DFT results

compound, case, functional, remark, result
InGaZnO4 in a low-density amorphous state at 4.75 g/cm³, "O atom (bonded to 2 In and 2 Zn; 3.33 Å from the defect) at an O vacancy holding one H (charge -1; as H on metal; the missing O was bonded to 2 In and 1 Ga; nearest metals Ga at 1.9 Å, In at 2.0 Å, In at 2.2 Å, Zn at 3.3 Å and Zn at 3.4 Å)", DFT (r2SCAN), "such values missed their lab check; a learned potential made the glass; the structure isn't a minimum in HSE06; metals trap two of the electrons, and in HSE06 such forms are almost never as stable as charge +1", ¹⁷O quadrupole coupling C_Q (eQV_zz/h) 4.18 MHz; asymmetry parameter of the nuclear quadrupole interaction 0.35
gas-phase dissociative ionization e⁻ + AlMe3(SMe2) → AlMe2(SMe2)⁺ + CH3 + 2 e⁻, -, ωB97M-V//ωB97X-D3(BJ), not checked against measurements, 0 K thermochemical threshold energy 8.49 eV
"NH2- and NH-covered beta-phase Si3N4(0001) (6.0 and 6.0 per nm², respectively)", "Hf atom (in C6H18HfN3; bonded to 3 N, and to 2 N of the surface) of the adsorbed product of the step N-Hf(NEtMe)3* + NH3 → N-Hf(NH2)(NEtMe)2* + HNEtMe (earlier: Hf(NEtMe)4 binds at N-H and loses NEtMe as HNEtMe), adsorbed at an areal density of 0.67/nm²", r2SCAN ΔSCF on r2SCAN+rVV10 geometries, not checked against measurements; the product may have lower forms; less sure for a transition metal in a compound, Hf 4f7/2 binding energy minus that of Hf coordinated to 4 N in gas-phase TEMAHf -0.99 eV; initial-state part of the Hf 4f7/2 shift (relative to Hf bonded to 4 N in gaseous Hf(NEtMe)4) -0.24 eV; final-state (screening) part of the Hf 4f7/2 shift (relative to Hf bonded to 4 N in gaseous Hf(NEtMe)4) -0.75 eV
bare Cu(111), "ordered monolayer of the sulfonic acid C18H38O3S (R-SO3H → RSO3* + ½ H2, R = octadecyl), 3.64 molecules per nm², 1 per cell", r2SCAN+rVV10 on rev-vdW-DF2 geometries, not checked against measurements, reaction energy per molecule relative to the uncoated surface and gas-phase molecules (negative = favorable) -2.69 eV; bare-substrate work function 4.95 eV
h-boron nitride, "zinc substituting for boron, with the pure elements as reservoirs", rev-vdW-DF2 with HSE06 band edges, not converged with the cell's size; not checked against measurements, defect formation energy with E_F halfway between the VBM and CBM 6.13 eV; most stable charge state with the Fermi level at midgap -1 e
amorphous In-Ga oxide (In:Ga = 1:1), "O atom (bonded to 1 In and 3 Ga at 1.92 to 2.19 Å), defect-free, quenched sample 1", r2SCAN with semicore states, "such values missed their lab check; a learned potential made the glass; the sign means little, as η is near 1", ¹⁷O quadrupole coupling C_Q (eQV_zz/h) -1.57 MHz
the third transition state in the aqueous cleavage of the Si-Ge bond of Si(GeH3)(OH)2-GeH3 (a cluster model of SiGe) by NH3, "3 further explicit waters, etchant at 1 mol/L, associative path; at this point: H transfer", ωB97M-V/SMD//B3LYP-D4, -, IAO partial charge of the central Si 1.49 e; partial charge on the leaving germanium from intrinsic atomic orbital analysis -0.15 e
gas-phase electron-impact dissociative ionization PbF3 + e⁻ → F⁺ + PbF2 + 2e⁻, -, B2GP-PLYP-D3(BJ)//ωB97X-D3(BJ), not checked against measurements, 0 K thermochemical threshold energy 18.65 eV